First-principles data

When Cr on Y's site in gamma-Y2Si2O7 (P21/c) is calculated with r²SCAN with HSE06 band edges, the (-1/-2) level's depth below the conduction band minimum is 0.16 eV.